bare TiN(100) slab, GaCl3 adsorbed on a full inhibitor layer of aniline (bound by aniline → C6H6N* + ½ H2; 4.5 per nm²), 1.78 nm² cell, gas at 10 Pa | transition-state theory on rev-vdW-DF2//r2SCAN+rVV10 (remark: not checked against measurements; its electronic state is in doubt; with estimated vibrations) | log10(equilibrium coverage) of the molecularly adsorbed species at 250 °C, as a fraction of sites and with reactions neglected: -6.3